First-principles data

According to HSE06 + one-dimensional multiphonon theory, interstitial B in monoclinic HfO2 in P21/c (net spin 1 μB at charge +2 and 0 μB at charge +1, in a metastable form at charge +2) (remark: one charge is never the lowest (negative U); other routes probably dominate; such values missed their lab check badly, and real capture can be far faster) has an electron capture cross section by direct multiphonon emission at 300 K for the defect in charge state +2 of 4.1e-17 cm², an electron capture cross section by direct multiphonon emission at 150 K for the defect in charge state +2 of 1.4e-17 cm², an electron capture cross section by direct multiphonon emission at 450 K for the defect in charge state +2 of 1.4e-16 cm², a C_n (300 K, direct multiphonon capture, defect charge q = +2 before capture) of 3.8e-10 cm³/s and an apparent activation energy for thermally activated electron capture, from σ_n(T) near 300 K, capture at charge +2 of 0.07 eV.